First-principles data

[Cu(H₂O)₄]⁺(aq) + CH₂N₅⁻(aq) ⇌ [Cu(CH₂N₅)(H₂O)](aq) + 3 H₂O, ligand, in any protonation state: 5-aminotetrazolate by DLPNO-CCSD(T)/CBS//B3LYP-D4 plus ωB97M-V/SMD solvation with no outer waters (remark: the same calculation in ωB97M-V/SMD missed its lab check; the method's mean absolute error on like measurements is 9.5 log units) => log10 of the stability constant at 25 °C 13.9
reaction [Fe(H₂O)₆]²⁺ + C₂H₆O₇P₂²⁻ ⇌ [Fe(C₂H₆O₇P₂)(H₂O)₄] + 2 H₂O in aqueous solution, ligand, in any protonation state: 1-hydroxyethane-1,1-diphosphonate by PBE0-D3(BJ)/SMD//B3LYP-D4 with 12 explicit outer waters (remark: the same calculation in ωB97M-V/SMD missed its lab check; the method's mean absolute error on like measurements is 2.2 log units) => log10 of the stability constant at 25 °C 8.2
reaction of [FeF(H₂O)₅]⁺ with F⁻ in water to give dissolved [FeF₂(H₂O)₄] and H₂O by PBE0-D3(BJ)/SMD//B3LYP-D4 with 12 explicit outer waters (remark: the same calculation in ωB97M-V/SMD missed its lab check; the method's mean absolute error on like measurements is 2.2 log units) => log10 of the stability constant at 25 °C 0.1
aqueous equilibrium [LaCl(H2O)7]²⁺ + Cl⁻ ⇌ [LaCl2(H2O)7]⁺ by ωB97M-V/SMD//B3LYP-D4 with no outer waters (remark: this method missed its lab check; the method's mean absolute error on like measurements is 8.1 log units) => log10 of the stability constant at 25 °C 4.1, standard Gibbs energy of reaction (Δ_rG°) at 25 °C -23.5 kJ mol⁻¹
aqueous complexation reaction Cu(NO₃)(H₂O)₅⁺ + NO₃⁻ = Cu(NO₃)₂(H₂O)₄⁰ + H₂O, ligand, in any protonation state: nitrate by PBE0-D3(BJ)/SMD//B3LYP-D4 with no outer waters (remark: the same calculation in ωB97M-V/SMD missed its lab check; the method's mean absolute error on like measurements is 8.8 log units) => log10 of the stability constant at 25 °C 1.0
aqueous-phase conversion of [In(H₂O)₆]³⁺ to [In(SO₄)(H₂O)₅]⁺ by uptake of SO₄²⁻ and loss of H₂O, ligand, in any protonation state: sulfate by ωB97M-V/SMD//B3LYP-D4 with 12 explicit outer waters (remark: this method missed its lab check; the method's mean absolute error on like measurements is 1.8 log units) => log10 of the stability constant at 25 °C 6.6, standard Gibbs energy of reaction (Δ_rG°) at 25 °C -37.7 kJ mol⁻¹
reaction of [Ni(H₂O)₆]²⁺ with C₂H₃N in water to give [Ni(C₂H₃N)(H₂O)₅]²⁺ and H₂O, ligand, in any protonation state: acetonitrile by ωB97M-V/SMD//B3LYP-D4 with no outer waters (remark: this method missed its lab check; the method's mean absolute error on like measurements is 8.1 log units) => log10 of the stability constant at 25 °C 0.2, standard Gibbs energy of reaction (Δ_rG°) at 25 °C -1.2 kJ mol⁻¹
ligand substitution [Ga(H₂O)₆]³⁺ + C₂H₄NO₂⁻ → [Ga(C₂H₄NO₂)(H₂O)₄]²⁺ + 2 H₂O in water, ligand, in any protonation state: acetohydroxamate by ωB97M-V/SMD//B3LYP-D4 with no outer waters (remark: this method missed its lab check; the method's mean absolute error on like measurements is 8.1 log units) => log10 of the stability constant at 25 °C 27.0, standard Gibbs energy of reaction (Δ_rG°) at 25 °C -154.3 kJ mol⁻¹
ligand-exchange equilibrium [Ni(H₂O)₆]²⁺ + C₃H₁₀N₂ ⇌ [Ni(C₃H₁₀N₂)(H₂O)₄]²⁺ + 2 H₂O in water, ligand, in any protonation state: 1,3-diaminopropane by r²SCAN-D4/SMD//B3LYP-D4 with no outer waters (remark: the same calculation in ωB97M-V/SMD missed its lab check; the method's mean absolute error on like measurements is 8.8 log units) => log10 of the stability constant at 25 °C 14.1
aqueous complex formation ([Sn(NH₃)₄]^2+ + NH₃ = [Sn(NH₃)₅]^2+) by DLPNO-CCSD(T)/CBS//B3LYP-D4 plus ωB97M-V/SMD solvation with no outer waters (remark: the same calculation in ωB97M-V/SMD missed its lab check; the method's mean absolute error on like measurements is 9.5 log units) => log10 of the stability constant at 25 °C -3.2
aqueous complexation of [Ga(H₂O)₆]³⁺ with the dianion C₄H₅NO₄²⁻ yielding [Ga(C₄H₅NO₄)(H₂O)₃]⁺ plus 3 H₂O, ligand, in any protonation state: iminodiacetate by ωB97M-V/SMD//B3LYP-D4 with no outer waters (remark: this method missed its lab check; the method's mean absolute error on like measurements is 8.1 log units) => log10 of the stability constant at 25 °C 34.1, standard Gibbs energy of reaction (Δ_rG°) at 25 °C -194.5 kJ mol⁻¹
displacement of one H₂O from [Zn(H₂O)₆]²⁺(aq) by C₃H₅O₃⁻(aq) to form [Zn(C₃H₅O₃)(H₂O)₅]⁺(aq), ligand, in any protonation state: L-lactate by r²SCAN-D4/SMD//B3LYP-D4 with 12 explicit outer waters (remark: the same calculation in ωB97M-V/SMD missed its lab check; the method's mean absolute error on like measurements is 1.9 log units) => log10 of the stability constant at 25 °C 4.3